1. gas-phase dissociative ionization e⁻ + InH2(NEt2) → InH2⁺ + NEt2 + 2 e⁻: B2GP-PLYP-D3(BJ)//ωB97X-D3(BJ) (remark: not checked against measurements) thermochemical threshold energy at 0 K 9.39 eV
2. gas-phase dissociative ionization e⁻ + CH2NHMe → MeN=CH2⁺ + H + 2 e⁻, parent molecule: methylaminomethyl radical: PBE0-D3(BJ)//ωB97X-D3(BJ) (remark: not checked against measurements) thermochemical threshold energy at 0 K 10.43 eV
3. reaction NiCl2(g) + SiH3Cl(g) → NiSi(s) + Cl2(g) + H2(g) + HCl(g): rev-vdW-DF2 (remark: this method missed its lab check, putting depositions too far uphill) electronic reaction energy -0.16 eV, reaction free energy with each gas at 1 bar (200 °C) -0.50 eV, reaction free energy with each gas at 1 bar (300 °C) -0.56 eV, reaction free energy with each gas at 1 bar (400 °C) -0.62 eV
4. monoclinic-phase HfO2(001) capacitor with TaN(001) electrodes, O atom (bonded to 2 Hf at 1.91 to 1.94 Å with an angle of 134°; 3.2 Å into the monoclinic HfO2(001) from the electrode's outer plane) in a stack: PBEsol ΔSCF on r2SCAN geometries (remark: atoms' shifts narrowly missed their lab check; one small model of the interface; the stack has a lower, rebuilt form; the shift's zero is unsure by a few tenths of an eV) core-level O 1s binding-energy shift (relative to the mean line 3 to 5.5 Å from the metal in the monoclinic HfO2(001)) -0.73 eV, initial-state part of the O 1s shift (relative to the mean line 3 to 5.5 Å from the metal in the monoclinic HfO2(001)) -0.76 eV, final-state (screening) part of the O 1s shift (relative to the mean line 3 to 5.5 Å from the metal in the monoclinic HfO2(001)) 0.03 eV
5. bare monoclinic ZrO2(-111), ordered monolayer of the phosphonic acid C4H11O3P (R-PO(OH)2 → RPO3H* + H*, R = butyl, H* on a surface anion), 4.51 molecules per nm², 2 per cell: rev-vdW-DF2 (remark: this kind of calculation missed its lab check; such changes were mostly too negative; a proton has passed between the heads, so the equation gives their average form) change in work function on coating (the step in the vacuum level, with no band bending) -1.20 eV
6. interstitial hydrogen in amorphous indium zinc oxide (In:Zn = 1:1), sample #5, 162 atoms: r2SCAN meta-GGA (remark: a learned potential made the glass; the activation energy is too high, to judge by measurements) long-range migration barrier from the deepest site (charge +1) 1.36 eV
7. gas-phase YCl3(NH3) fragmentation yielding YCl3 and NH3: CCSD(T)//ωB97X-D3(BJ) (remark: not checked against measurements) bond dissociation energy at 0 K 1.50 eV
8. CaCu2Sn2 (C2/m, monoclinic), crystal structure from r²SCAN, cell edges b, c, a in order of increasing length: HSE06 hybrid DFT product ρλ of resistivity and mean free path (constant mean free path, from the conductivity's mean over directions) 15.2 ×10⁻¹⁶ Ω m²
9. Mg2Ir5SiB2 (P4/mbm, tetragonal), r2SCAN-optimized geometry: LAK ballistic conductance per area (across the (001) plane) 0.374 ×10¹⁵ S/m², ballistic conductance per area (across the (100) plane) 0.221 ×10¹⁵ S/m², ballistic conductance per area (across the (110) plane) 0.213 ×10¹⁵ S/m², ballistic conductance per area (across the (101) plane) 0.365 ×10¹⁵ S/m², ballistic conductance per area (across the (111) plane) 0.357 ×10¹⁵ S/m²
10. Gd/Nb co-substituted Pca2₁ Hf0.5Zr0.5O2 (Gd on 12.5% of cation sites, Nb on 12.5% of cation sites), mechanically free, single Hf12Zr12Gd4Nb4O64 SQS, monodomain, long axis as 1, polarization as 3, sign of P taken from the fluorite reference: r2SCAN+rVV10 (remark: not checked against measurements) elastic constant C44 84 GPa, elastic constant C55 80 GPa, elastic constant C66 119 GPa
11. diffusion of the Ni vacancy along the coincidence interface of Si-terminated NiSi2(111) with Ti-terminated TiN(111), 7:12 coincidence cell, rotation angle 10.9°, TiN strained by -2.8% and -2.8%: RPBE (remark: the same calculation in r2SCAN missed its lab check; an idealized interface) migration barrier (along [-101]) 1.17 eV, migration barrier (along [1-21]) 1.17 eV, migration barrier in the easiest direction minus the bulk's -0.68 eV, migration barrier in the easiest direction minus the bulk's, plus the segregation energy -1.01 eV
12. amorphous indium gallium oxide with an atomic In:Ga ratio of 2:1, H atom (neighbours Ga at 1.62 Å (which has 4 O), In at 2.17 Å (5 O); nearest O at 2.46 and 2.49 Å; H at 2.28 Å) at an O vacancy holding two H (charge 0; as two H on metals; the missing O was bonded to 3 In and 1 Ga; nearest metals Ga at 1.9 Å, In at 2.2 Å, In at 2.3 Å, In at 2.5 Å and In at 3.4 Å): HSE06 on r2SCAN geometries (remark: such values missed their lab check, which had only other elements; a learned potential made the glass) quadrupole coupling C_Q of ²H 0.056 MHz, field-gradient asymmetry η 0.45
13. gadolinium and gallium co-doped monoclinic ZrO2 (P21/c) on 3.12% and 3.12% of cation sites respectively, with 1.56% of O sites vacant for charge compensation, cell and ions relaxed to zero stress, single Zr30GdGaO63 SQS cell: r2SCAN+rVV10 (remark: not checked against measurements) energy relative to the polar Pca21 phase -26.2 meV per formula unit
14. θ-Al2O3 (C2/m), interstitial H, in the lowest form on its migration path: r2SCAN meta-GGA (remark: not checked against measurements) lowest principal value of the elastic dipole (positive if it expands the crystal) (charge -1, Fermi level at the valence band top) 2.2 eV, middle principal value of the elastic dipole (positive if it expands the crystal) (charge -1, Fermi level at the valence band top) 6.8 eV, highest principal value of the elastic dipole (positive if it expands the crystal) (charge -1, Fermi level at the valence band top) 12.5 eV
15. the aqueous cleavage of the Si-Si bond of Si(OSiH3)2(SiH3)-SiH3 (a cluster model of silicon under its native oxide) by F⁻, 3 further explicit waters, etchant at 1 mol/L, associative path: ωB97M-V/C-PCM//B3LYP-D4 (remark: this method missed its lab check; rough, as its top isn't a saddle) Gibbs energy barrier at 25 °C (largest rise from the reactants or any minimum reached first) 67.9 kJ/mol, log10 of the Eyring rate per bond in s⁻¹ (25 °C, 1 mol/L of etchant) 0.9
16. a-SiO2 slab with 4.1 surface OH per nm², reaction O-[C3H9Si]* + Ru(EtCp)2 → O-Ru(EtCp)* + [C3H9Si]EtCp (Ru(EtCp)2 = bis(ethylcyclopentadienyl)ruthenium) at a full inhibitor layer of (diethylamino)trimethylsilane (bound by SiMe3(NEt2) + H* → SiC3H9* + C4H11N; 2.8 per nm²), 1.45 nm² supercell, gas pressure 10 Pa: transition-state theory on optB88-vdW//r2SCAN+rVV10 (remark: not checked against measurements; a structure isn't fully relaxed; from a constrained structure, not a true saddle; one patch of a glass that a learned potential made; the slab has a lower form; with estimated vibrations) Arrhenius activation energy of the reaction from the adsorbed state (250 °C) 2.94 eV, log10 of the rate constant of the reaction from the adsorbed state in s⁻¹ (250 °C) -17.2, log10 of the reaction probability per collision (250 °C) -28.2
17. Hf(NEtMe)4 adsorbed on β-Si3N4(0001) with 6.0 F and 6.0 NH per nm², not dissociated, surface concentration 0.67E14 cm-2: r2SCAN+rVV10 deformation energy of the surface 0.00 eV, deformation energy of the adsorbate 0.02 eV, interaction energy of the deformed adsorbate and surface -0.77 eV, nonlocal dispersion term of the adsorption energy -0.61 eV
18. Ti(CH2)Cl3 on the mixed nitrogen/titanium-terminated TiN (100) surface: rev-vdW-DF2 (remark: this method missed its lab check) formation energy (against Ti(s), CH4(g), HCl(g) and H2(g)) -5.58 eV
19. SiI2 on Si-terminated TiSi(210) (b < c < a setting): RPBE//rev-vdW-DF2 (remark: the same calculation in rev-vdW-DF2 missed its lab check on binding energies; a bond is so stretched that an adsorbate may be little more than its pieces) harmonic free energy of adsorption at 10 Pa (200 °C) -0.39 eV, harmonic free energy of adsorption at 10 Pa (300 °C) -0.12 eV, harmonic free energy of adsorption at 10 Pa (400 °C) 0.14 eV
20. Pr-doped polar orthorhombic HfO2 (Pca2₁) with Pr on 6.25% of cation sites and charge-compensating vacancies on 1.56% of O sites, mechanically free, single Hf30Pr2O63 SQS, monodomain, long axis as 1, polarization as 3, sign of P taken from the fluorite reference: r2SCAN meta-GGA (remark: not checked against measurements) elastic constant C11 349 GPa, elastic constant C22 381 GPa, elastic constant C33 381 GPa, elastic constant C23 125 GPa, elastic constant C13 105 GPa, elastic constant C12 135 GPa
21. gas-phase reaction Ru(dmbd)(CO)3 → Ru(CO)3 + dmbd, dmbd: 2,3-dimethylbutadiene: a collision-limit estimate on ωB97M-V//PBE0-D3(BJ) with Lindemann falloff (remark: not checked against measurements) log10 of an upper bound on the rate constant in s⁻¹ (300 °C, in 100 Pa of N2) -5.0
22. the reaction MoH2Cp2* → MoH2(Cp)* + (Cp)* on Mo(110) precovered with 11.4 H per nm², 1.75 nm² cell: rev-vdW-DF2 (remark: this method missed its lab check on clean surfaces' barriers; the clean surface was searched harder than the layer; the clean surface's value is doubtful) energy of the transition state less that on the clean surface, both relative to the gas 0.92 eV
23. Cu vacancy on Al-terminated C2/m CuAl(11-1), top atoms rearranged to the lowest-energy geometry found in the as-cut cell, unit cell with β = 125°: r2SCAN + transition-state theory with r2SCAN vibrations (remark: this method missed its lab check on pure metals' adatoms; its lowest form is Al vacancy plus Al on Cu's site; a lower path may exist; this form of the face wouldn't be stable in equilibrium) log10 of the defect's own diffusion coefficient in cm²/s at 300 °C (across [1-10]) -18.7
24. macedonite (PbTiO3), C_Ti: r2SCAN with HSE06 band edges (remark: a charge may not be stable) highest stable charge 2 e, lowest stable charge 0.00 e
25. ordered PbZr0.5Ti0.5O3 (R3m, rhombohedral), As_i: G0W0 from r2SCAN + r2SCAN relaxation energies (remark: a lower state may be missing; a charge may not be stable; the host's gap is unsure; not converged with the cell's size; not checked against measurements) transition level above valence band (+3/+2) 2.42 eV, transition level above valence band (+2/+1) 2.58 eV
26. gas-phase reaction As(NMe2)3 → AsH(NMe2)2 + MeN=CH2: CCSD(T)//PBE0-D3(BJ) (remark: not checked against measurements) activation enthalpy at 298 K (one step) 317.8 kJ/mol
27. amorphous InGaZnO4 (cooled at 270 K/ps), O atom (bonded to 3 In; to 3 In and 1 Zn without the defect; 1.86 Å from the defect) at an O vacancy holding two H (charge +2; as one H on metal and a hydroxyl; the missing O was bonded to 1 In, 1 Ga and 2 Zn; nearest metals Ga at 1.8 Å, Zn at 2.1 Å, In at 2.3 Å, Zn at 2.5 Å and Zn at 3.3 Å): HSE06 on r2SCAN geometries (remark: such values missed their lab check; a learned potential made the glass) quadrupole coupling C_Q of ¹⁷O 4.15 MHz
28. gas-phase reaction Ta(allyl)Cl4 → TaCl4 + allyl: a collision-limit estimate on ωB97M-V//PBE0-D3(BJ) (remark: not checked against measurements) log10 of an upper bound on the high-pressure rate constant in s⁻¹ (200 °C) 0.1, log10 of an upper bound on the high-pressure rate constant in s⁻¹ (300 °C) 3.4, log10 of an upper bound on the high-pressure rate constant in s⁻¹ (400 °C) 5.7
29. a parallel bilayer of PtS2 on GaS in AbbA BcA stacking, sites lettered from the bottom, anions in capitals, strained to a common lattice: optB86b-vdW (remark: not checked against measurements) electrostatic potential step (vacuum above minus below) -224.9 mV, interlayer shear mode of rigid layers 18.5 cm-1, interlayer breathing mode of rigid layers 29.3 cm-1
30. reaction Al(CH3CH(CH2)CH3)(EtCp)* → Al(EtCp)* + CH3CH(CH2)CH3* on Al/Ir-terminated IrAl(110): r2SCAN+rVV10//rev-vdW-DF2 (remark: this method puts whole depositions too far uphill) reaction energy (each species adsorbed separately) 0.31 eV
31. elementary step *Al(C2H5) + *H → *Al + *C2H6 on the Al-terminated (110) surface of Al3Ta: RPBE//rev-vdW-DF2 (remark: a lower minimum lies just before the saddle) activation barrier from the separately adsorbed reactants 1.30 eV
32. oxygen vacancy (V_O) in amorphous indium gallium zinc oxide with In:Ga:Zn = 4:1:1, N = 174 atoms, sample 1, E_F − E_CBM = 0, with respect to ½O2: HISS (remark: a learned potential made the glass; not checked against measurements; corrected for the glass's own relaxation) formation energy at the most stable site (charge +2) 1.82 eV